Computed values

[r2SCAN] Cs2PdF4 [I4/mmm]: largest atomic moment = 1.27 μB, magnetisation = 0.00 T, lead of parallel spins over the best other order = -252 meV per magnetic atom
[r2SCAN] tetragonal MnZnAs [P4/nmm]: largest atomic moment = 3.63 μB, magnetisation = 0.00 T, size of the spin polarisation at Fermi level = 0.0 %, lead of parallel spins over the best other order = -31 meV per magnetic atom